Simulation summary

Within PBE, La3PbN in Pm-3m is found to have a formation enthalpy of -0.92 eV per atom.